Calculated properties

SOGGA11 run on C14H8CuAs6O2 (P-1), at 3 GPa finished: electronic DOS in a window of about ±0.4 eV centered on the Fermi energy = 0.100 states/eV per atom
MACE-MPA-0 (machine-learned potential) run on Zr2V2B3 (C2/m), +1% biaxial strain in the (010) plane finished: strain energy = 2.192 meV per atom, avg. in-plane stress (+ = tension) = 2.509 GPa
r²SCAN run on PuNi3 (R-3m, #166) finished: magnetization M = 1.14 μB per atom
r²SCAN run on θ-Al2Cu (I4/mcm) finished: electronic DOS in a window of about ±0.2 eV centered on the Fermi energy = 0.317 states/eV per atom
MACE-MPA-0 (machine-learned potential) run on HfCo2Al (P4/mmm, #123) finished: volume = 13.6 Å^3/atom
GGA-PBEsol run on Ca6SnSiO2 (P4/mmm, #123) finished: Voigt–Reuss–Hill shear modulus = 51.22 GPa, Hill-averaged Young's modulus = 120.7 GPa, elastic stiffness coefficient c11 = 132.7 GPa, elastic stiffness coefficient c12 = 24.82 GPa, elastic stiffness coefficient c13 = 29.89 GPa, elastic stiffness coefficient c33 = 128.2 GPa
GGA-PBEsol run on V8CrFe3 (C2/m, #12), at the lattice parameters of V8CrW3 finished: mean nearest-neighbor separation = 2.514 Å, average of the 8 shortest interatomic distances from the Fe site = 2.576 Å
LDA (VWN) run on HfCuSi (P63/mmc) finished: electronic DOS in a window of about ±0.2 eV centered on the Fermi energy = 0.380 states/eV per atom
M08-HX run on gold(III) chloride (P2_1/c, #14), applied [001]–[010] shear of +4.5% finished: calculated bandgap = 4.99 eV
PET-MAD-S 1.6 (machine-learned potential) run on BeCdHgS3 (Cm, #8) finished: bulk modulus B_0 = 68 GPa
r²SCAN run on CdBiAsO5 (P-1, #2), -3% isotropic strain within the (001) plane finished: strain energy = 10.99 meV per atom, avg. in-plane stress (+ = tension) = -3.985 GPa
GGA-PBEsol run on MgPt4PdSb (P4/mmm), +1.5% biaxial strain in the (001) plane, other dimensions held finished: electronic DOS in a window of about ±0.2 eV centered on the Fermi energy = 0.391 states/eV per atom, strain energy = 7.742 meV per atom, avg. in-plane stress (+ = tension) = 5.665 GPa
vdW-DF-cx run on SrRu2Se6 (P-31m, #162) finished: volume = 23.3 Å^3/atom
sX-LDA run on Cs2NpI6 (Fm-3m, #225) finished: magnetization M = 0.33 μB per atom
r²SCAN run on Ge2N2O (Cmc2_1, #36), [100] axis strained by +1.5%, remaining dimensions unchanged finished: calculated bandgap = 3.21 eV
HSE03 run on La6C2BiSb (Fm-3m, #225) finished: bulk modulus B_0 = 66 GPa